Calculated properties

At the HSE06 on r2SCAN geometries level, an O atom (bonded to 2 In and 1 Ga; to 2 In and 2 Ga without the defect; 3.14 Å from the defect) at an O vacancy (charge +2; the missing O was bonded to 1 In, 2 Ga and 1 Zn; nearest metals Zn at 2.4 Å, Ga at 2.5 Å, In at 2.8 Å, Ga at 2.9 Å and Ga at 3.5 Å) in a-In–Ga–Zn–O with cation ratio In:Ga:Zn = 3:2:1 (remark: such values missed their lab check; a learned potential made the glass) shows a ¹⁷O quadrupolar coupling constant C_Q of 3.79 MHz.

According to LAK on r2SCAN geometries, an O atom (bonded to 1 In, 1 Ga and 1 Zn; 3.20 Å from the defect) at an O vacancy holding one H (charge +1; as H on metal; the missing O was bonded to 1 In and 2 Ga; nearest metals Ga at 1.9 Å, In at 2.1 Å, Ga at 2.4 Å, Zn at 2.8 Å and In at 3.6 Å) in a-In–Ga–Zn–O with cation ratio In:Ga:Zn = 1:2:1 (remark: such values missed their lab check; a learned potential made the glass) has a ¹⁷O quadrupolar coupling constant C_Q of 6.13 MHz.

At the r²SCAN level, an O atom (bonded to 2 In and 2 Zn at 1.96 to 2.34 Å) in a-InZnO (In:Zn = 1:2) (pristine, quenched model 7) (remark: such values missed their lab check; a learned potential made the glass) shows a ¹⁷O quadrupolar coupling constant C_Q of -1.23 MHz and a quadrupolar asymmetry parameter ηQ of 0.44.

At the r²SCAN level, an O atom (bonded to 1 In and 2 Ga; 3.37 Å from the defect) at an O vacancy holding one H (charge +1; as H on metal; the missing O was bonded to 2 Ga and 1 Zn; nearest metals Ga at 1.8 Å, Zn at 2.2 Å, Ga at 2.9 Å, Zn at 3.1 Å and Zn at 3.2 Å) in a-In–Ga–Zn–O with cation ratio In:Ga:Zn = 1:1:2 (remark: such values missed their lab check; a learned potential made the glass; includes a lasting rearrangement of the glass) shows a ¹⁷O quadrupolar coupling constant C_Q of 6.67 MHz and a quadrupolar asymmetry parameter ηQ of 0.21.

According to HSE06 on r2SCAN geometries, an O atom (bonded to 2 Ga; 3.01 Å from the defect) at interstitial H (charge -1; as H on metal; nearest metals Ga at 1.6 Å, Ga at 2.7 Å, Zn at 3.0 Å, Zn at 3.0 Å and Ga at 3.1 Å) in a-GaZnO (Ga:Zn = 2:1) (remark: such values missed their lab check; a learned potential made the glass; usually not the lowest form at this charge) has a ¹⁷O quadrupolar coupling constant C_Q of 5.42 MHz.

According to LAK on r2SCAN geometries, an O atom (bonded to 1 Ga and 2 Zn; to 1 Ga and 3 Zn without the defect; 2.50 Å from the defect) at an O vacancy (charge +2; the missing O was bonded to 2 Ga and 1 Zn; nearest metals Ga at 1.9 Å, Zn at 2.2 Å, Zn at 3.3 Å, Zn at 3.5 Å and Zn at 3.5 Å) in a-GaZnO (Ga:Zn = 1:5) (remark: such values missed their lab check; a learned potential made the glass; includes a lasting rearrangement of the glass) has a ¹⁷O quadrupolar coupling constant C_Q of 5.27 MHz.

At the HSE06 on r2SCAN geometries level, an O atom (bonded to 3 In; 3.78 Å from the defect) at an O vacancy (charge +2; the missing O was bonded to 3 In and 1 Zn; nearest metals In at 2.0 Å, Zn at 2.3 Å, In at 2.4 Å, In at 2.7 Å and In at 3.5 Å) in a-InZnO (In:Zn = 1:3) (remark: such values missed their lab check; a learned potential made the glass; includes a lasting rearrangement of the glass; the sign means little, as η is near 1) shows a ¹⁷O quadrupolar coupling constant C_Q of 3.54 MHz.

At the HSE06 on r2SCAN geometries level, an O atom (bonded to 2 Ga and 2 Zn; 2.75 Å from the defect) at an O vacancy (charge 0; the missing O was bonded to 1 Ga and 2 Zn; nearest metals Ga at 1.5 Å, Zn at 1.5 Å, Zn at 1.9 Å, Ga at 3.0 Å and Zn at 3.3 Å) in amorphous Ga-Zn oxide (Ga:Zn = 1:2) (remark: such values missed their lab check; a learned potential made the glass) shows a ¹⁷O quadrupolar coupling constant C_Q of 2.88 MHz.

At the r²SCAN level, an O atom (bonded to 1 In, 1 Ga and 2 Zn; 3.16 Å from the defect) at an O vacancy with two H 3.6 and 3.9 Å away (charge +2; as one H on metal and a hydroxyl; the missing O was bonded to 1 In and 3 Zn; the metals nearest to the vacant site are Zn at 1.7 Å, Zn at 2.2 Å, Zn at 2.2 Å, In at 2.5 Å and Zn at 3.0 Å) in a-In–Ga–Zn–O with cation ratio In:Ga:Zn = 2:1:3 (remark: such values missed their lab check; a learned potential made the glass) shows a ¹⁷O quadrupolar coupling constant C_Q of 2.09 MHz and a quadrupolar asymmetry parameter ηQ of 0.36.

At the LAK on r2SCAN geometries level, an O atom (bonded to 1 In, 1 Ga and 2 Zn; 3.20 Å from the defect) at an O vacancy holding one H (charge -1; as H on metal; the missing O was bonded to 2 In, 1 Ga and 1 Zn; nearest metals Zn at 2.0 Å, In at 2.2 Å, In at 2.3 Å, Ga at 2.5 Å and Ga at 3.3 Å) in a-In–Ga–Zn–O with cation ratio In:Ga:Zn = 4:1:1 (remark: such values missed their lab check; a learned potential made the glass; it may ionize in a larger cell; metals trap two of the electrons, and in HSE06 such forms are almost never as stable as charge +1; the sign means little, as η is near 1) shows a ¹⁷O quadrupolar coupling constant C_Q of -2.29 MHz.

At the r²SCAN level, an O atom (bonded to 3 Ga; 2.58 Å from the defect) at an O vacancy with two H 3.9 and 4.1 Å away (charge 0; as two H on metals; the missing O was bonded to 3 Ga; the metals nearest to the vacant site are Ga at 2.1 Å, Ga at 2.1 Å, Ga at 2.8 Å, Ga at 2.9 Å and Ga at 2.9 Å) in a-InGaO (In:Ga = 1:5) (remark: such values missed their lab check; a learned potential made the glass; includes a lasting rearrangement of the glass) shows a ¹⁷O quadrupolar coupling constant C_Q of 5.19 MHz and a quadrupolar asymmetry parameter ηQ of 0.58.

At the LAK on r2SCAN geometries level, an O atom (bonded to 3 In; to 3 In and 1 Ga without the defect; 3.34 Å from the defect) at interstitial H (charge +1; as a hydroxyl; nearest metals Ga at 2.3 Å, In at 2.4 Å, Ga at 2.6 Å, In at 3.0 Å and In at 3.4 Å) in amorphous In-Ga oxide (In:Ga = 2:1) (remark: such values missed their lab check; a learned potential made the glass) shows a ¹⁷O quadrupolar coupling constant C_Q of 3.86 MHz.

According to r²SCAN, an O atom (bonded to 4 In at 2.12 to 2.37 Å) in a-In–Ga–Zn–O with cation ratio In:Ga:Zn = 3:1:1 (pristine, quenched model 7) (remark: such values missed their lab check; a learned potential made the glass) has a ¹⁷O quadrupolar coupling constant C_Q of -2.14 MHz and a quadrupolar asymmetry parameter ηQ of 0.73.

According to LAK on r2SCAN geometries, an O atom (bonded to 2 In and 2 Zn; 3.38 Å from the defect) at interstitial H (charge -1; as a hydroxyl; nearest metals Zn at 2.5 Å, Zn at 2.7 Å, In at 2.8 Å, In at 2.8 Å and In at 2.9 Å) in a-InZnO (In:Zn = 5:1) (remark: such values missed their lab check; a learned potential made the glass; it may ionize in a larger cell; metals trap two of the electrons, and in HSE06 such forms are almost never as stable as charge +1) has a ¹⁷O quadrupolar coupling constant C_Q of -2.85 MHz.

According to HSE06 on r2SCAN geometries, an O atom (bonded to 1 Ga and 2 Zn; 3.75 Å from the defect) at interstitial H (charge -1; as a hydroxyl; nearest metals Zn at 2.5 Å, Ga at 2.6 Å, Ga at 2.6 Å, Zn at 2.7 Å and Zn at 2.9 Å) in a-GaZnO (Ga:Zn = 1:1) (remark: such values missed their lab check; a learned potential made the glass; metals trap two of the electrons) has a ¹⁷O quadrupolar coupling constant C_Q of 6.04 MHz.

According to r²SCAN, an O atom (bonded to 3 In and 1 Zn; 3.09 Å from the defect) at an O vacancy (charge +2; the missing O was bonded to 3 In; nearest metals In at 2.4 Å, In at 2.5 Å, Zn at 2.8 Å, In at 3.2 Å and In at 3.4 Å) in a-InZnO (In:Zn = 2:1) (remark: such values missed their lab check; a learned potential made the glass) has a ¹⁷O quadrupolar coupling constant C_Q of -3.15 MHz and a quadrupolar asymmetry parameter ηQ of 0.31.

According to LAK on r2SCAN geometries, an O atom (bonded to 2 In and 1 Ga; to 2 In, 1 Ga and 1 Zn without the defect; 2.88 Å from the defect) at interstitial H (charge -1; as a hydroxyl; nearest metals Ga at 2.5 Å, Ga at 2.5 Å, Ga at 2.7 Å, Ga at 2.9 Å and Zn at 2.9 Å) in a-In–Ga–Zn–O with cation ratio In:Ga:Zn = 1:4:1 (remark: such values missed their lab check; a learned potential made the glass; metals trap two of the electrons, and in HSE06 such forms are almost never as stable as charge +1; includes a lasting rearrangement of the glass) has a ¹⁷O quadrupolar coupling constant C_Q of 4.52 MHz.

According to LAK on r2SCAN geometries, an O atom (bonded to 3 Ga; 2.82 Å from the defect) at interstitial H (charge -1; as a hydroxyl; nearest metals Ga at 2.5 Å, Ga at 2.5 Å, Ga at 2.7 Å, Ga at 3.2 Å and Ga at 3.2 Å) in Ga2O3 (amorphous) (remark: such values missed their lab check; a learned potential made the glass; metals trap two of the electrons) has a ¹⁷O quadrupolar coupling constant C_Q of 5.23 MHz.

According to r²SCAN, an O atom (bonded to 3 Ga; 2.50 Å from the defect) at an O vacancy (charge +2; the missing O was bonded to 1 In and 2 Ga; nearest metals Ga at 1.7 Å, Ga at 2.0 Å, In at 2.5 Å, Ga at 3.0 Å and Ga at 3.0 Å) in a-InGaO (In:Ga = 1:2) (remark: such values missed their lab check; a learned potential made the glass) has a ¹⁷O quadrupolar coupling constant C_Q of 5.77 MHz and a quadrupolar asymmetry parameter ηQ of 0.13.

According to r²SCAN, an O atom (bonded to 4 Zn; 3.65 Å from the defect) at an O vacancy (charge +2; the missing O was bonded to 3 In and 1 Zn; nearest metals In at 2.3 Å, In at 2.4 Å, In at 2.7 Å, Zn at 2.8 Å and Zn at 3.2 Å) in a-InZnO (In:Zn = 1:5) (remark: such values missed their lab check; a learned potential made the glass; the sign means little, as η is near 1) has a ¹⁷O quadrupolar coupling constant C_Q of -2.20 MHz and a quadrupolar asymmetry parameter ηQ of 0.94.

At the HSE06 on r2SCAN geometries level, an O atom (bonded to 2 In and 1 Ga; 3.26 Å from the defect) at interstitial H (charge -1; as a hydroxyl; nearest metals In at 2.6 Å, In at 2.7 Å, Ga at 2.7 Å, In at 2.8 Å and In at 3.0 Å) in amorphous In-Ga-Zn oxide (In:Ga:Zn = 2:1:2) (remark: such values missed their lab check; a learned potential made the glass; it may ionize in a larger cell; metals trap two of the electrons, and in HSE06 such forms are almost never as stable as charge +1; includes a lasting rearrangement of the glass) shows a ¹⁷O quadrupolar coupling constant C_Q of 4.76 MHz.

At the HSE06 on r2SCAN geometries level, an O atom (bonded to 2 In and 2 Zn at 1.97 to 2.09 Å) in amorphous In-Ga-Zn oxide (In:Ga:Zn = 5:1:3) (defect-free, quenched sample 5) (remark: such values missed their lab check; a learned potential made the glass; the sign means little, as η is near 1) shows a ¹⁷O quadrupolar coupling constant C_Q of -2.54 MHz.

According to LAK on r2SCAN geometries, an O atom (bonded to 2 In and 1 Zn; to 2 In and 2 Zn without the defect; 2.39 Å from the defect) at an O vacancy with one H 4.2 Å away (charge -1; as H on metal; the missing O was bonded to 2 In and 1 Zn; the metals nearest to the vacant site are In at 1.6 Å, In at 1.8 Å, Zn at 2.2 Å, Zn at 2.6 Å and In at 3.4 Å) in a-InGaZnO4 at a low density of 5.24 g/cm³ (remark: such values missed their lab check; a learned potential made the glass; metals trap two of the electrons, and in HSE06 such forms are almost never as stable as charge +1) has a ¹⁷O quadrupolar coupling constant C_Q of 3.32 MHz.

At the r²SCAN level, an O atom (bonded to 1 In, 1 Ga and 2 Zn at 1.94 to 2.27 Å) in a-In–Ga–Zn–O with cation ratio In:Ga:Zn = 1:3:6 (pristine, quenched model 5) (remark: such values missed their lab check; a learned potential made the glass) shows a ¹⁷O quadrupolar coupling constant C_Q of -2.56 MHz and a quadrupolar asymmetry parameter ηQ of 0.72.

At the LAK on r2SCAN geometries level, an O atom (bonded to 3 Ga; 3.54 Å from the defect) at an O vacancy holding two H (charge 0; as two H on metals; the missing O was bonded to 3 Ga; nearest metals Ga at 1.7 Å, Ga at 1.9 Å, Ga at 2.3 Å, Ga at 3.3 Å and Ga at 3.4 Å) in a-GaZnO (Ga:Zn = 5:1) (remark: such values missed their lab check; a learned potential made the glass) shows a ¹⁷O quadrupolar coupling constant C_Q of 4.23 MHz.

According to HSE06 on r2SCAN geometries, an O atom (bonded to 2 Ga and 1 Zn; 2.55 Å from the defect) (the lower in coupling of 2 such) at interstitial H (charge -1; as H on metal; nearest metals Ga at 1.8 Å, In at 2.1 Å, Ga at 2.5 Å, Zn at 2.6 Å and Ga at 2.6 Å) in amorphous In-Ga-Zn oxide (In:Ga:Zn = 1:3:2) (remark: such values missed their lab check; a learned potential made the glass; usually not the lowest form at this charge) has a ¹⁷O quadrupolar coupling constant C_Q of 5.75 MHz.

According to r²SCAN, an O atom (neighbours In at 2.08 Å (which has 5 O), In at 2.20 Å (6 O), In at 2.29 Å (5 O), In at 2.45 Å (6 O); 2.32 Å from the defect) at an O vacancy (charge +2; the missing O was bonded to 4 In; nearest metals In at 2.5 Å, In at 2.5 Å, In at 2.5 Å, In at 2.7 Å and In at 3.5 Å) in In2O3 (amorphous) (remark: such values missed their lab check; a learned potential made the glass) has a ¹⁷O quadrupolar coupling constant C_Q of 3.95 MHz and a quadrupolar asymmetry parameter ηQ of 0.28.

According to HSE06 on r2SCAN geometries, an O atom (bonded to 1 In and 2 Ga at 1.87 to 2.16 Å) in amorphous In-Ga oxide (In:Ga = 1:1) (defect-free, quenched sample 5) (remark: such values missed their lab check; a learned potential made the glass) has a ¹⁷O quadrupolar coupling constant C_Q of 5.95 MHz.

At the HSE06 on r2SCAN geometries level, an O atom (bonded to 2 In and 1 Ga; 3.89 Å from the defect) at an O vacancy (charge +2; the missing O was bonded to 4 In; nearest metals In at 2.0 Å, In at 2.3 Å, In at 2.3 Å, In at 2.4 Å and Ga at 3.8 Å) in a-In–Ga–Zn–O with cation ratio In:Ga:Zn = 2:3:1 (remark: such values missed their lab check; a learned potential made the glass; includes a lasting rearrangement of the glass) shows a ¹⁷O quadrupolar coupling constant C_Q of 5.29 MHz.

According to r²SCAN, an O atom (bonded to 3 In and 1 Zn; 3.35 Å from the defect) at an O vacancy (charge 0; the missing O was bonded to 2 In, 1 Ga and 1 Zn; nearest metals In at 1.7 Å, Ga at 1.8 Å, In at 2.7 Å, Zn at 2.7 Å and Ga at 3.6 Å) in amorphous In-Ga-Zn oxide (In:Ga:Zn = 3:1:2) (remark: such values missed their lab check; a learned potential made the glass) has a ¹⁷O quadrupolar coupling constant C_Q of -2.12 MHz and a quadrupolar asymmetry parameter ηQ of 0.62.